Calculated properties

| Crystal | Symmetry | Functional | Remark | Formation energy [eV atom⁻¹] |
|---|---|---|---|---|
| ThCoSn4 | Cmcm | PET-OMat-S (machine-learned potential) | doubtful: it relaxed to a cell whose proportions differ from the given one's by over 8% | -0.26 |